At the ωB97M-V//ωB97X-D3(BJ) level, the gas-phase dissociative electron attachment e⁻ + MoBr(CO)4 → Mo(CO)4 + Br⁻ (remark: not checked against measurements) shows a 0 K thermochemical limit for the reaction of -0.59 eV.
At the harmonic transition-state theory on rev-vdW-DF2 level, the elementary step CH3CCHCCH* + * → CH2CCHCCH* + H* on Mo(321) (remark: this method missed its lab check on barriers) shows a base-10 logarithm of the forward reaction rate constant in s⁻¹ at 200 °C of 9.0, a base-10 logarithm of the forward reaction rate constant in s⁻¹ at 300 °C of 9.6, a base-10 logarithm of the forward reaction rate constant in s⁻¹ at 400 °C of 10.1 and a log10 of the reverse reaction rate per site in s⁻¹ at unit coverages and 300 °C of 7.0.
According to r2SCAN, an O atom (bonded to 4 Zn; 3.89 Å from the defect) at an O vacancy (charge 0; the missing O was bonded to 2 In and 2 Zn; nearest metals In at 1.7 Å, Zn at 2.3 Å, In at 2.5 Å, Zn at 2.6 Å and Zn at 3.1 Å) in amorphous In-Zn mixed oxide with a molar In-to-Zn ratio of 1:3 (remark: such values missed their lab check; a learned potential made the glass; it may ionize in a larger cell; includes a lasting rearrangement of the glass; the sign means little, as η is near 1) has an electric quadrupole coupling constant C_Q of the O-17 nucleus of 1.91 MHz and a ηQ of 0.90.
At the HSE06 level, Pb_{Ga} in corundum-type Ga2O3 (remark: a further charge may be stable; this method missed its lab check) shows a highest stable defect charge state of 1 e and a minimum stable charge q_min of -1 e.
According to r2SCAN, an O atom (bonded to 2 In and 1 Zn; 3.91 Å from the defect) at interstitial H (charge +1; as a hydroxyl; nearest metals In at 2.5 Å, Zn at 2.7 Å, In at 2.8 Å, Ga at 2.9 Å and In at 3.1 Å) in amorphous indium gallium zinc oxide with an atomic ratio of In:Ga:Zn = 2:1:2 (remark: such values missed their lab check; a learned potential made the glass) has an electric quadrupole coupling constant C_Q of the O-17 nucleus of 3.25 MHz and a ηQ of 0.60.
According to PBEsol on r2SCAN+rVV10 geometries, a free-standing (001) slab of monoclinic (P21/c) ZrO2 with 6 cation layers (H2O uptake: 3 per 27 Å² per face) (remark: not checked against measurements) has a formation energy relative to monoclinic P21/c bulk and gas-phase H2O at 0 K of -152.2 meV per cation.
According to a mean-field microkinetic model on rev-vdW-DF2 (worse than guessing on published processes), thermal ALD of Ir on Ir(111) using Ir(EtCp)(COD) and O3 (doses: 10 Pa for 2 s then 100 Pa for 10 s, with 5 s purges, cod: 1,5-cyclooctadiene) (remark: this model missed its lab check; the model has no sink for the precursor's carbon, so any that stays limits growth; saturation is unsure, as dense layers rebuild the surface; no growth of Ir, with solid IrO2 favoured; that may be false, as this functional puts deposition too far uphill) has a net Ir deposition per ALD cycle at 100 °C of 0.00 atoms/nm² and a net Ir deposition per ALD cycle at 200 °C of 0.00 atoms/nm².
At the ωB97M-V/C-PCM//B3LYP-D4 level, the aqueous cleavage of the Si-O bond of Si(OSi(OH)3)2F-OSi(OH)3 (a cluster model of SiO2) by acid hydrolysis with H3O⁺ (3 further explicit waters, etchant at 1 mol/L, associative path) (remark: this method missed its lab check; probably too high, as the hydronium must stay beside the bond) shows a free energy of the pre-reaction complex with respect to the isolated reactants at 25 °C of 30.5 kJ/mol, a Gibbs energy of activation Δ‡G for TS1 measured from the isolated reactants (formation of the Si-O bond, 25 °C) of 79.8 kJ/mol, a relative free energy ΔG of the adduct IM1 at 25 °C (separated reactants taken as zero) of 82.0 kJ/mol, a Gibbs free energy of the second intermediate (adduct) relative to the separated reactants at 25 °C of 92.1 kJ/mol and a free energy of the product complex with respect to the isolated reactants at 25 °C of 61.5 kJ/mol.
According to LAK + Landauer transport, the Σ33 (714)[11-2] symmetric tilt grain boundary in bcc Ta (remark: the same calculation in r2SCAN missed its lab check) has a specific resistance of 1.16 fΩ m², an average electron reflection coefficient of 65.6 % and a Landauer conductance per unit area of 0.5674 ×10¹⁵ S/m².
According to harmonic transition-state theory on rev-vdW-DF2, the dissociation of adsorbed RuO4 into adsorbed RuO3 and O on CO-precovered Ru(0001) (7.9 CO per nm²) (in-plane cell area 1.02 nm²) (remark: this method missed its lab check on clean surfaces' barriers; a bond is so stretched that an adsorbate may be little more than its pieces; an adsorbed state may be short-lived; it may split as it lands; a ligand has nearly left the adsorbed molecule) has a base-10 logarithm of the forward reaction rate constant in s⁻¹ at 200 °C of 13.0, a base-10 logarithm of the forward reaction rate constant in s⁻¹ at 300 °C of 12.9 and a base-10 logarithm of the forward reaction rate constant in s⁻¹ at 400 °C of 12.8.
At the HISS level, a Si dangling bond (back-bonded to two Ge and one O) near the HfO2/SiO2/Si0.75Ge0.25(001) interface with Si0.75Ge0.25 strained to Si (0.4 Å into the Si0.75Ge0.25 from interface 4, the lower (001) face of Si0.75Ge0.25 against SiO2, total charge 0, reaction: among the atoms of Si-Cl + H2O, a step that breaks Si-Cl and forms Si-O, Hf-Cl and Cl-H) (remark: one path at one site in one model; a more direct path may be much lower; not checked against measurements) shows a backward barrier of 1.56 eV.
According to LAK + Landauer transport, the Σ3 (441)/(225)[1-10] asymmetric tilt grain boundary in fcc Al (remark: the same calculation in r2SCAN missed its lab check) has a specific resistance of 0.245 fΩ m², a mean electron reflectance with the (441) grain as the incident side of 23.6 %, a mean electron reflectance with the (225) grain as the incident side of 26.7 % and a Landauer conductance per unit area of 1.027 ×10¹⁵ S/m².
At the r2SCAN on r2SCAN+rVV10 geometries level, a surface Al atom (bonded to 5 O; 1.3 Å below the adsorbate-free surface's top heavy atom) beside the adsorbed product of the step OH* + CF3COOH → O2CCF3* + H2O on hydroxylated α-Al2O3(0001), with 15.3 bridging OH per nm² (coverage 0.73 per nm²) (remark: the product may have lower forms) shows a Bader charge on Al in the ground state of 2.51 e and a final-state partial charge on Al from Bader analysis, including the charge of the core hole of 2.96 e.
At the transition-state theory on optB88-vdW//r2SCAN+rVV10 level, HfCl4 adsorbed on a full inhibitor layer of butyltrihydroxysilane (bound by Si(nBu)(OH)3 → SiC4H11O3* + ½ H2; 5.4 per nm²) on bare W(110) slab (A = 1.48 nm² per cell) (remark: not checked against measurements; with estimated vibrations) shows a log10 k_des (k_des in s⁻¹) for desorption of the intact molecule at 150 °C of 11.4, a log10 k_des (k_des in s⁻¹) for desorption of the intact molecule at 250 °C of 12.4 and a log10 k_des (k_des in s⁻¹) for desorption of the intact molecule at 350 °C of 13.0.
According to r2SCAN, an O atom (bonded to 3 Zn; 2.51 Å from the defect) at an O vacancy holding one H (charge -1; as H on metal; the missing O was bonded to 1 Ga and 3 Zn; nearest metals Ga at 1.5 Å, Zn at 1.7 Å, Zn at 1.8 Å, Zn at 2.0 Å and Ga at 3.3 Å) in amorphous Ga-Zn mixed oxide with a molar Ga-to-Zn ratio of 1:1 (remark: such values missed their lab check; a learned potential made the glass; metals trap two of the electrons, and in HSE06 such forms are almost never as stable as charge +1) has an electric quadrupole coupling constant C_Q of the O-17 nucleus of 4.12 MHz and a ηQ of 0.57.
At the r2SCAN level, an O vacancy in a stack of orthorhombic Hf0.5Zr0.5O2 between TiN(111) electrodes with 5.6 more O per nm² (8.8 Å from the electrode's outer plane at interface 2, in the orthorhombic Hf0.5Zr0.5O2, at a site bonded to 1 Hf + 2 Zr, 6.3×10¹³ per cm²) (remark: one site in one model; not checked against measurements) shows an E_form (EF = electrode Fermi level, μ referenced to molecular O2) of 6.62 eV, a ΔE_scav for O from this site to an interstitial position in the bulk-like part of the electrode (< 0 favourable) of 7.75 eV, an energy to transfer this site's O onto an already vacant N site of the electrode (negative if energetically favourable) of 1.69 eV and an energy to move O from this site to the nearer interface (negative if favorable) of 2.79 eV.
According to r2SCAN + T-matrix and Boltzmann transport, S_{O} in rutile GeO2 (P42/mnm) (neutral point defects, number density 1·10²⁰ cm⁻³) (remark: this method missed its lab check) has a κ_lat perpendicular to c at 300 K of 34.2 W/(m K) and a phonon thermal conductivity parallel to the c-axis at T = 300 K of 57.1 W/(m K).
According to HSE06, In,Ta-codoped polar orthorhombic Hf0.5Zr0.5O2 (Pca2₁) with 3.12% In and 3.12% Ta on the cation sites (fully relaxed (zero stress), one Hf15Zr15InTaO64 SQS realization, single ferroelectric domain, Voigt axes 1 ∥ long lattice vector and 3 ∥ P counted from fluorite) (remark: not checked against measurements) has an elastic stiffness C11 of 350 GPa, an elastic stiffness C22 of 409 GPa, an elastic stiffness C33 of 400 GPa, an elastic stiffness C23 of 131 GPa, an elastic stiffness C13 of 98 GPa and an elastic stiffness C12 of 135 GPa.
According to binary-encounter-Bethe (BEB) theory on Hartree-Fock orbitals with an ωB97M-V threshold, gaseous RuF2(CO) (name: carbonyldifluororuthenium) (remark: not checked against measurements; Hartree-Fock's electronic state may differ from DFT's) has a total electron ionization cross section at 10 eV of 0.00236 Å², a total electron ionization cross section at 12 eV of 0.0752 Å², a total electron ionization cross section at 15 eV of 0.335 Å², a total electron ionization cross section at 20 eV of 1.53 Å², a total electron ionization cross section at 30 eV of 4.24 Å² and a total electron ionization cross section at 50 eV of 7.02 Å².
According to r2SCAN+rVV10, the band of the Al-N stretch of NH bonded to Al and Hf (mixed with the Hf-N stretch of NH bonded to Al and Hf; wag of NH2 bonded to Al and Hf; one mode per cell) at the reacting site after the step N-H* + HfCl4 → N-HfCl3* + HCl on saturated AlN(10-10) with one Al–NH2 bond per topmost Al and one N–H bond per topmost N (in-plane cell area of 0.9 nm²) (remark: not checked against measurements; noisy force constants; the product may have lower forms) has an infrared band strength per cell for out-of-plane polarisation of 28 km/mol.
According to HSE06 on r2SCAN geometries, a Zn atom (neighbours O at 1.93, 1.95, 1.97 and 2.01 Å; nearest metal In at 3.11 Å; 2.96 Å from the defect) at interstitial H (charge 0; as H on metal; nearest metals In at 2.1 Å, In at 2.7 Å, In at 2.8 Å, Zn at 3.0 Å and In at 3.4 Å) in low-density amorphous InGaZnO4 (5.53 g/cm³) (remark: a learned potential made the glass; this form is never the stable one in HSE06) has an integrated s spin density within the atom's PAW sphere of -0.002 electrons, an atomic p spin population (PAW sphere) of -0.002 electrons and a d component of the site-projected spin magnetisation (PAW sphere) of 0.002 electrons.
According to r2SCAN ΔSCF on r2SCAN+rVV10 geometries, a C atom (in C11H24N3Zr; bonded to 3 H and N; C-N 1.47 Å; one of 4 alike) of reacted ZrCp(NMe2)3 (turned into C11H24N3Zr (with H from the slab, on O)) on (2×1)-reconstructed Si(100) surface with one Si–OH and one Si–H per dimer, all Si–OH on the same side of the row (at a coverage of 0.85/nm²) (remark: its lab check passed, but had no case like this; other products may be lower) has an EB(C 1s) (adsorbate-free surface E_vac = 0, calibrated to one experimental line) of 290.38 eV.
At the r2SCAN+rVV10 level, lanthanum- and fluorine-doped tetragonal ZrO2 (space group P42/nmc) with La on 6.25% of the cation sites and F on 3.12% of the anion sites (unstressed, disorder represented by a single Zr30La2O62F2 quasirandom cell) shows a Z*(La), mean of 4.25 e, a Z*(Zr), mean of 5.41 e, a Z*(O), mean of -2.71 e and a Z*(F), mean of -1.58 e.
According to B3LYP-D4/C-PCM, the second transition state in the aqueous cleavage of the Si-C bond of SiF-CH2 at a corner of the cage Si4(CH2)6, whose other corners bear H (a cluster model of SiC) by F⁻ (3 further explicit waters, etchant at 1 mol/L, associative path; at this point: Si-C breaks and 2 H transfers) has an interatomic distance r(Si-C) for the bond to the departing group of 2.978 angstrom and an absolute value of the imaginary frequency of 320 1/cm.
At the RPBE//r2SCAN+rVV10 level, the etch reaction AlF3(s) + 2 HI(g) → AlFI2(g) + 2 HF(g) of AlF3 in its bulk form (R-3c) (remark: only r2SCAN+rVV10 has a lab check's verdict) shows an overall reaction energy per atom removed of 2.37 eV.
According to CCSD(T)//ωB97X-D3(BJ), the gas-phase dissociative electron attachment e⁻ + VO(OiPr) → V(OiPr) + O⁻ (remark: not checked against measurements; some of this molecule's thresholds have a large triples correction) has a 0 K thermochemical limit for the reaction of 5.32 eV.
At the B3LYP-D4/C-PCM level, the second transition state in the aqueous cleavage of the Si-O bond of Si(OSiH3)3-OH (a cluster model of SiO2) by HF with H3PO4 (3 further explicit waters, etchant at 1 mol/L, its parts already together, associative path; at this point: H transfer) shows an interatomic distance r(Si-O) for the bond to the departing group of 1.695 angstrom and an absolute value of the imaginary frequency of 515 1/cm.
According to scalar-relativistic r2SCAN, an isolated pair of neutral As and Pd atoms (lowest electronic state found) has an energy of the highest occupied orbital at an internuclear distance of 1.3 Å of -4.97 eV, an energy of the highest occupied orbital at an internuclear distance of 1.4 Å of -4.89 eV, an energy of the highest occupied orbital at an internuclear distance of 1.5 Å of -4.85 eV, an energy of the highest occupied orbital at an internuclear distance of 1.6 Å of -4.77 eV, an energy of the highest occupied orbital at an internuclear distance of 1.8 Å of -4.86 eV and an energy of the highest occupied orbital at an internuclear distance of 2 Å of -4.96 eV.
According to scalar-relativistic r2SCAN, a free pair of neutral neon and barium atoms (in the lowest electronic state located) has an energy of the next electron configuration found above the lowest at 0.45 Å separation of 0.12 eV, an energy of the next electron configuration found above the lowest at 0.5 Å separation of 0.76 eV, an energy of the next electron configuration found above the lowest at 0.6 Å separation of 0.04 eV, an energy of the next electron configuration found above the lowest at 0.7 Å separation of 0.46 eV, an energy of the next electron configuration found above the lowest at 0.8 Å separation of 0.24 eV and an energy of the next electron configuration found above the lowest at 0.9 Å separation of 0.10 eV.
At the PBEsol level, the band of the O-H stretch of hydrogen-bonded OH bonded to two Hf (3 modes per cell) at the reacting site before the step O-H* + HfI4 → O-HfI3* + HI on hydroxylated monoclinic HfO2(-111), with 2.3 terminal OH and 2.3 bridging OH per nm² (1.3 nm² cell) (remark: such values missed their lab check in r2SCAN+rVV10) shows an intensity-weighted mean harmonic frequency of 2682 1/cm.
According to detailed balance with unit sticking on r2SCAN+rVV10//rev-vdW-DF2, NbF5 adsorbed on Si-terminated NbSi2(10-12) (remark: the same calculation in rev-vdW-DF2 missed its lab check on binding energies) has a base-10 logarithm of the desorption rate constant in s⁻¹ at 200 °C of 7.4, a base-10 logarithm of the desorption rate constant in s⁻¹ at 300 °C of 9.1 and a base-10 logarithm of the desorption rate constant in s⁻¹ at 400 °C of 10.3.
According to binary-encounter-Bethe (BEB) theory on Hartree-Fock orbitals with an ωB97M-V threshold, gaseous Ge(vinyl)2 (name: divinylgermanium) (remark: not checked against measurements) has a total electron ionization cross section at 70 eV of 13.6 Å², a total electron ionization cross section at 100 eV of 12.9 Å², a total electron ionization cross section at 200 eV of 9.85 Å², a total electron ionization cross section at 500 eV of 5.62 Å² and a total electron ionization cross section at 1000 eV of 3.37 Å².